1. Ti-Cu-Al compound TiCu2Al4 [R3m, #160]: PET-OMAD-S (machine-learned potential) bulk elastic modulus 100 GPa
2. vanadium tungsten silicide (V2WSi6) [C222, #21]: PBEsol bulk elastic modulus 203 GPa
3. cubic perovskite cesium calcium hydride: PET-OMat-S+D3(BJ) (machine-learned potential) arithmetic mean of the Voigt and Reuss shear moduli 21.40 GPa, E_VRH 50.10 GPa, elastic constant C11 55.02 GPa, elastic constant C12 10.51 GPa, elastic constant C44 20.84 GPa, isotropic Poisson ratio (VRH) 0.171
4. La3MnGaSe7 [P63], Te substituting for Se (site 2 of 3), 1 in 28: SOGGA (remark: not the ground state; doubtful: it includes the strain energy of another functional's geometry) substitutional energy 0.8 eV
5. Mn-Co-Ni-Al compound MnCo3Ni4Al8 [I4/mmm, #139]: r²SCAN (remark: doubtful) v_t (polycrystal) 3.902 km s⁻¹, Debye temperature from elastic constants 565.4 K
6. DyAlO3 [Pnma], (001) surface, 5.2 Å film: PBEsol+SOC total magnetic moment per atom 1.0 μB/atom
7. Mg2ZrNi9 [R-3m], Hf substituting for Zr, 1 in 4: vdW-DF2 density of states within about 0.4 eV of the Fermi energy 0.992 states/eV per atom
8. SnHfGe2O7 [C2, #5], Ga_Ge, 25% Ga substitution: LDA (remark: doubtful) total magnetization of the cell 0.237 Bohr magnetons, maximum spin magnetic moment on a single atom 0.062 Bohr magnetons
9. Ru2IrCuAl4 [P4/mmm], Cd substituting for Al, 1 in 16: PBEsol density of states within about 0.4 eV of the Fermi energy 0.362 states/eV per atom
10. hafnium cobalt silicide (HfCoSi) [Pnma, #62], W_Hf, 12.5% W substitution: HSE06 density of states within about 0.4 eV of the Fermi energy 0.375 states/eV per atom
11. Sr-Mg-Zn compound SrMg4Zn [Pmma, #51], neutral V_Mg (next to 8 Mg, 2 Sr and 2 Zn), 24 atoms/cell: HSE06 density of states within about 0.4 eV of the Fermi energy 0.431 states/eV per atom
12. Nb-Pd-Ag compound NbPd9Ag2 [P4/mmm, #123]: HSE06 density of states within about 0.4 eV of the Fermi energy 0.494 states/eV per atom